DFT results

| crystal | symmetry | system | theory | remark | result |
|---|---|---|---|---|---|
| cubic Cu₃TaS₄(110) on rhombohedral Ga₂O₃(011̄2) | - | - | r2SCAN+rVV10 | - | work of separation 0.63 J/m²; interface dipole 2.26 eV |
| Ir(001) bonded to LiTaO₃(112̄0) | - | - | r2SCAN+rVV10 | this method failed a lab check: a work of adhesion's change between two substrates | work of separation 1.63 J/m²; work of adhesion (at most twice the metal's surface energy) 1.63 J/m²; contact angle 123 degrees |
| beta-silicon nitride | - | N-site O neighboring N-site C | r2SCAN | C_N–O_N(-1) is lower with its parts further apart | metastable transition level above valence band (0/-1) 4.16 eV |
| Ca₂IrGa₇ | P4̄m2, tetragonal | - | r2SCAN | - | quadrupole coupling size (Ir) 403 MHz; highest NQR line (Ir) 202 MHz |